First-principles data

At the LAK with a full core hole on r2SCAN geometries level, an O atom (neighbours Ga at 1.91 Å (which has 4 O), Ga at 1.92 Å (5 O), In at 2.18 Å (6 O); 3.41 Å from the defect) at an O vacancy (charge +2; the missing O was bonded to 4 In; nearest metals In at 2.0 Å, In at 2.2 Å, In at 2.5 Å, Ga at 3.2 Å and In at 3.5 Å) in amorphous In-Ga oxide (In:Ga = 1:2) (1 eV broadening, energy scale calibrated to ZnO's measured peak) (remark: not checked against measurements; a learned potential made the glass; includes a lasting rearrangement of the glass) shows an O K-edge XANES peak height (absolute cross section, peak 1 of 2) of 1.15 Mb and an O K-edge absorption cross section at the 2nd of 2 peaks of 0.35 Mb.
At the r2SCAN with HSE06 band edges level, substitutional silver on the niobium site in ferroelectric lithium niobate (R3c) (remark: a further charge may be stable; the carriers may be the host's own; a charge may not be stable) shows a highest stable charge state of 6 e.
At the rev-vdW-DF2//r2SCAN+rVV10 level, the reaction In-O-H* + InMe3 → In-O-InMe2* + CH4 (next cycle's ligand exchange; following O-H* + InMe3 → O-InMe2* + CH4 and then O-InMe2* + H2O → O-InMe(OH)* + CH4 and then O-InMe(OH)* + H2O → O-In(OH)2* + CH4; the grafted In is bonded to one O and one OH of the surface) on α-cristobalite SiO2(101) at a hydroxyl coverage of 4.9 nm⁻² (one OH per silanol Si) (1.63 nm² cell) (remark: r2SCAN+rVV10 missed its lab check on barriers; the reference surface relaxed to a lower form; the starting fragment isn't quite the equation's) shows an activation energy Ea measured from the adsorbed state of 0.67 eV, a transition state energy ETS referenced to the non-interacting reactants of -0.01 eV and an overall energy barrier including desorption (largest rise from any state to a subsequent one) of 0.67 eV.
At the HSE06 (relaxed in HSE06) + transition-state theory with r2SCAN prefactors level, V_O in a-In-Ga-Zn-O (In:Ga:Zn = 1:3:6) (154-atom sample no. 6) (remark: a learned potential made the glass; not checked against measurements; corrected for the glass's own relaxation) shows a log10 of the defect diffusion coefficient in cm²/s for charge state +2 at 100 °C of -21.4.
According to r2SCAN+rVV10, a w-Zn0.67Mg0.33O(0001) capacitor (Ta(110) electrodes, shorted, V = 0) (8 cation planes thick, ordered alloy with zigzag chains of the rarer cation, bcc Ta strained to fit the film, single domain) (remark: not checked against measurements; an interface reacted; carriers spilled into the film in r2SCAN+rVV10, so barriers and fields reflect a pinned band edge, not the interface) has a zero-field Pz of the mid-film structure (layered hexagonal reference) of 82.6 μC/cm² and an electric flux density D at mid-thickness of the film of 82.9 μC/cm².
At the r2SCAN on HSE06 geometries level, Be on Ga's site next to O on As's site in zinc-blende GaAs (F-43m) (charge -1, spin 1/2, about Cs symmetry, nucleus: Ga with 4 As at 2.45 to 2.46 Å, 4.05 Å from the atom with the most spin, mean of 2 alike) (remark: this charge is never the stable one) shows a Voronoi atomic spin population ρ of 0.025 electrons.
At the HSE06 on r2SCAN geometries level, an O atom (neighbours Zn at 1.91 Å (which has 3 O), In at 2.23 Å (6 O), In at 2.24 Å (6 O); 2.44 Å from the defect) at an O vacancy with one H 3.3 Å away (charge 0; as H on metal; the missing O was bonded to 1 In, 1 Ga and 1 Zn; the metals nearest to the vacant site are In at 1.7 Å, Zn at 2.1 Å, In at 2.2 Å, Ga at 3.4 Å and In at 3.5 Å) in amorphous In-Ga-Zn-O (In:Ga:Zn = 2:1:2) (remark: a learned potential made the glass; this form is never the stable one in HSE06) shows a s-like net spin within the atom's PAW radius of 0.003 electrons and a l = 1 projected spin population in the atom's PAW augmentation sphere of 0.043 electrons.
According to r2SCAN, interstitial Na at the threading screw (c-type) dislocation in AlN (P63mc) (Burgers vector [0001], line along [0001], lowest core structure found, one defect per 10.0 Å of line) has a dNN(Na), bulk, q = +1 of 2.10 angstrom and a net charge on the sodium atom from Löwdin population analysis, for the bulk defect with total charge +1 of 0.89 e.